According to DD-RSH-CAM, the fluorine interstitial (Fᵢ) in bixbyite Y₂O₃ (remark: a lower state may be missing; the guest may have taken a host atom's site; the host's gap may be too wide; this method missed its lab check) has a transition level above valence band (+1/-1) of 2.32 eV and a transition level below conduction band (+1/-1) of 4.76 eV. At the r²SCAN level, yttrium substituting for silicon (YSi) in α-quartz SiO₂ (P3₂21) (net spin 1 μB at charge 0 and 0 μB at charge -1) (remark: it has rearranged away from the named sites; this method missed its lab check) shows a transition level above valence band (0/-1) of 0.92 eV and a transition level below conduction band (0/-1) of 5.68 eV. At the DD-r2SCAN level, Ag on Ga's site in InGaZnO4 (P2/m) (with its cations ordered, in its lowest form at each charge) (remark: not checked against measurements) shows a transition level above valence band (+1/0) of 0.85 eV, a pressure coefficient of the transition level's height above the valence band (+1/0) of -18 meV/GPa and a pressure coefficient of the transition level's depth below the conduction band (+1/0) of 41 meV/GPa. At the DD-RSH-CAM level, La on Si's site in ZrSiO4 (I41/amd) (remark: less sure for a partly filled d or f shell; a charge may not be stable; this method missed its lab check) shows a transition level above valence band (+1/0) of 3.08 eV, a transition level below conduction band (+1/0) of 4.90 eV, a transition level above valence band (0/-1) of 3.15 eV and a transition level below conduction band (0/-1) of 4.83 eV. According to DD-RSH-CAM, Al on Zr's site in HfZrO4 (P21) (an ordered alloy) (remark: this method missed its lab check) has a transition level above valence band (+1/-1) of 2.06 eV and a transition level below conduction band (+1/-1) of 4.68 eV. According to DD-RSH-CAM, the arsenic interstitial (Asᵢ) in beta-Si₃N₄ (P6₃/m) (remark: a lower state may be missing; the carriers may be the host's own; a charge may not be stable; this method missed its lab check) has a transition level above valence band (+3/+2) of 0.56 eV and a transition level below conduction band (+3/+2) of 6.33 eV. According to HSE, boron substituting for magnesium (BMg) in MgO (in its lowest form at each charge) (remark: not checked against measurements) has a transition level above valence band (+1/0) of 5.70 eV, a pressure coefficient of the transition level's height above the valence band (+1/0) of -6 meV/GPa and a pressure coefficient of the transition level's depth below the conduction band (+1/0) of 70 meV/GPa. According to HSE, the in-layer Co interstitial defect in free-standing ML 2H-WS₂ (remark: the same atoms are lower as another defect; such values missed their lab check) has a transition level above valence band (+2/+1) of -0.28 eV, a transition level below conduction band (+2/+1) of 2.64 eV, a transition level relative to the vacuum level (+2/+1) of -6.40 eV, a transition level above valence band (+1/0) of 0.71 eV, a transition level below conduction band (+1/0) of 1.65 eV and a transition level relative to the vacuum level (+1/0) of -5.41 eV. At the HSE level, Te adatom on free-standing monolayer 2H-MoS₂ (remark: such values missed their lab check) shows a transition level above valence band (0/-1) of 2.63 eV, a transition level below conduction band (0/-1) of -0.40 eV and a transition level relative to the vacuum level (0/-1) of -3.75 eV. At the DD-r2SCAN level, interstitial Si in 3C-SiC (F-43m) (in its lowest form at each charge) (remark: the spin is unsure; not checked against measurements) shows a transition level above valence band (+3/+2) of 2.05 eV, a pressure coefficient of the transition level's height above the valence band (+3/+2) of -3 meV/GPa and a pressure coefficient of the transition level's depth below the conduction band (+3/+2) of 1 meV/GPa. At the HSE06 + a hydrogenic model with r2SCAN's band mass level, O on N's site in wurtzite GaN (P63mc) (remark: the host's gap may be too narrow; this method missed its lab check) shows a transition level above valence band (+1/0) of 3.19 eV and a transition level below conduction band (+1/0) of 0.03 eV. In the lab, GaN (P63mc) shows a defect level below the conduction band of 30 meV, or 0.03 eV (for O, donor) and a defect level below the conduction band of 33.5 meV, or 0.0335 eV (single crystal, for O, donor, two-electron PL spectra). At the HSE level, interstitial As in diamond cubic Si (Fd-3m) (net spin 0 μB at charge +1 and 1 μB at charge 0) shows a transition level above valence band (+1/0) of 0.39 eV and a transition level below conduction band (+1/0) of 0.75 eV. At the r2SCAN with HSE06 band edges level, Na on Ta's site in ferroelectric LiTaO3 (R3c) (remark: the host's gap is unsure; the carriers probably lie mostly on the host's atoms) shows a transition level above valence band (+4/+3) of 1.19 eV, a transition level below conduction band (+4/+3) of 4.24 eV, a transition level above valence band (-1/-2) of 1.68 eV, a transition level below conduction band (-1/-2) of 3.76 eV, a transition level above valence band (-2/-4) of 1.71 eV and a transition level below conduction band (-2/-4) of 3.72 eV. According to HSE, rhodium substituting for indium (RhIn) in bixbyite In₂O₃ (Ia3̄) (on the 8a site with 6 O neighbours at a mean 2.18 Å) (remark: less sure for a partly filled d or f shell; the host's gap may be too narrow) has a transition level above valence band (+2/+1) of 0.51 eV, a transition level below conduction band (+2/+1) of 2.10 eV, a transition level above valence band (+1/0) of 1.39 eV and a transition level below conduction band (+1/0) of 1.22 eV. According to HSE, C on Mo's site in 2H-MoSe2 (P63/mmc) (remark: a charge may not be stable) has a transition level above valence band (+1/0) of 0.16 eV, a transition level below conduction band (+1/0) of 1.25 eV, a transition level above valence band (0/-1) of 0.36 eV, a transition level below conduction band (0/-1) of 1.06 eV, a transition level above valence band (-1/-2) of 1.17 eV and a transition level below conduction band (-1/-2) of 0.24 eV. According to r2SCAN with HSE06 band edges, Gd on Nb's site in B-Nb2O5 (C2/c) (remark: the host's gap is unsure; the carriers probably lie mostly on the host's atoms; 4f levels left out) has a transition level above valence band (0/-2) of 1.13 eV and a transition level below conduction band (0/-2) of 2.93 eV. According to r2SCAN with HSE06 band edges, hydrogen substituting for nitrogen (HN) in YAl₃N₄ (Cm) (an ordered alloy, on the 2a site with 2 Al + 2 Y neighbours at a mean 1.99 Å) (remark: the host's gap may be too narrow) has a transition level above valence band (+2/+1) of 2.00 eV, a transition level below conduction band (+2/+1) of 1.71 eV, a transition level above valence band (+1/0) of 2.56 eV and a transition level below conduction band (+1/0) of 1.15 eV. According to HSE, cobalt substituting for zirconium (CoZr) in monoclinic ZrO₂ (net spin 4 μB at charge -1 and 3 μB at charge -2) has a transition level above valence band (-1/-2) of 2.08 eV and a transition level below conduction band (-1/-2) of 3.21 eV. According to HSE, the complex formed by a single vacancy and a substitutional gallium atom (VGe–GaGe) in Ge (net spin 0 μB at charge -1 and 1 μB at charge -2) (remark: the spin is unsure; depends on the cell's size) has a transition level above valence band (-1/-2) of 0.37 eV and a transition level below conduction band (-1/-2) of 0.42 eV. According to r²SCAN, fluorine substituting for oxygen (FO) in cubic Sc₂O₃ (Ia3̄) (in its lowest form at each charge) (remark: not checked against measurements) has a transition level above valence band (+1/0) of 4.42 eV, a pressure coefficient of the transition level's height above the valence band (+1/0) of 15 meV/GPa and a pressure coefficient of the transition level's depth below the conduction band (+1/0) of -7 meV/GPa. At the r2SCAN+rVV10 with HSE06 band edges + a polaron self-interaction correction level, interstitial As in zinc-blende GaSb (F-43m) (remark: an unsure finite-size correction; a lower state may be missing; spin-orbit coupling matters here, and is left out; may be too deep; a charge may not be stable) shows a transition level above valence band (+1/0) of 0.51 eV, a transition level below conduction band (+1/0) of 0.37 eV, a transition level above valence band (0/-1) of 0.52 eV and a transition level below conduction band (0/-1) of 0.36 eV. According to rev-vdW-DF2, an adatom of Bi on free-standing monolayer 1T-SnS2 (remark: depends on the cell's size; such values missed their lab check) has a transition level above valence band (0/-1) of 1.85 eV, a transition level below conduction band (0/-1) of -0.37 eV and a transition level relative to the vacuum level (0/-1) of -5.09 eV. At the r2SCAN+rVV10 with HSE06 band edges level, the chromium interstitial (Crᵢ) in InAs (remark: a lower state may be missing; spin-orbit coupling matters here, and is left out; less sure for a partly filled d or f shell; a charge may not be stable; this method missed its lab check) shows a transition level above valence band (+2/+1) of 0.06 eV and a transition level below conduction band (+2/+1) of 0.37 eV. At the HSE level, the complex formed by the hydrogen interstitial and titanium substituting for hafnium (Hᵢ–Ti_Hf) in monoclinic HfO₂ (in its lowest form at each charge) (remark: not checked against measurements) shows a transition level above valence band (+1/0) of 3.32 eV, a pressure coefficient of the transition level's height above the valence band (+1/0) of 7 meV/GPa and a pressure coefficient of the transition level's depth below the conduction band (+1/0) of -6 meV/GPa. At the r2SCAN+rVV10 with spin–orbit coupling level, free-standing InSe monolayer with an Se adatom (remark: the same atoms are lower as another defect; such values missed their lab check) shows a transition level above valence band (+2/+1) of -0.85 eV, a transition level below conduction band (+2/+1) of 2.89 eV, a transition level relative to the vacuum level (+2/+1) of -7.09 eV, a transition level above valence band (+1/0) of -0.01 eV, a transition level below conduction band (+1/0) of 2.06 eV and a transition level relative to the vacuum level (+1/0) of -6.25 eV. At the HSE level, the complex formed by the hydrogen interstitial and carbon substituting for nitrogen (Hᵢ–C_N) in AlN (in its lowest form at each charge) (remark: not checked against measurements) shows a transition level above valence band (+1/0) of 0.50 eV, a pressure coefficient of the transition level's height above the valence band (+1/0) of -5 meV/GPa and a pressure coefficient of the transition level's depth below the conduction band (+1/0) of 48 meV/GPa. At the HSE level, silver substituting for tin (AgSn) in tetragonal rutile SnO₂ (in its lowest form at each charge) (remark: not checked against measurements) shows a transition level above valence band (0/-1) of 1.45 eV, a pressure coefficient of the transition level's height above the valence band (0/-1) of 30 meV/GPa and a pressure coefficient of the transition level's depth below the conduction band (0/-1) of 25 meV/GPa. According to HISS, ruthenium substituting for aluminum (RuAl) in alpha-Al₂O₃ (net spin 1 μB at charge -4 and 0 μB at charge -5) (remark: one charge is never the lowest (negative U); an unsure charge correction; this method missed its lab check) has a transition level above valence band (-4/-5) of 8.36 eV and a transition level below conduction band (-4/-5) of 1.09 eV. At the HSE level, carbon substituting for cerium (CCe) in ceria (CeO₂) (Fm3̄m) (remark: r2SCAN misplaces the host's 4f levels; the host's gap may be too narrow) shows a transition level above valence band (+4/0) of 1.26 eV and a transition level below conduction band (+4/0) of 2.37 eV. According to HSE, 2H-WSe₂ (monolayer, free-standing), defect: OH_Se (remark: such values missed their lab check) has a transition level above valence band (+1/0) of 1.44 eV, a transition level below conduction band (+1/0) of 0.63 eV and a transition level relative to the vacuum level (+1/0) of -4.03 eV. According to HSE, hydrogen substituting for nitrogen (HN) in Al₇BN₈ (Cm) (an ordered alloy, on the 2a site with 1 B + 3 Al neighbours at a mean 1.83 Å) (remark: a charge may not be stable; the carriers may be the host's own; the host's gap may be too narrow) has a transition level above valence band (0/-1) of 4.60 eV, a transition level below conduction band (0/-1) of 0.46 eV, a transition level above valence band (-1/-2) of 4.79 eV and a transition level below conduction band (-1/-2) of 0.26 eV. According to HSE, a pair of adjacent S vacancies in the same plane of a freestanding puckered SnS monolayer (remark: the same atoms are lower as another defect; one charge is never the lowest in HSE06 (negative U); such values missed their lab check) has a transition level above valence band (+1/0) of 0.83 eV, a transition level below conduction band (+1/0) of 1.40 eV and a transition level relative to the vacuum level (+1/0) of -4.38 eV.